Computed values

Crystal, Symmetry, Case, Functional, Calculated smallest valence-to-conduction band gap at the same k-point [eV]
ZrSiC2, "Cm, #8", -, CAM-B3LYP, 4.008
Al2GeS, "I-42d, #122", -0.5% equibiaxial strain in (110), mBJ, 2.045
CsTiO6Br, "P312, #149", -, DSH, 4.664
Al3P2As, P3m1, -, TASK, 3.532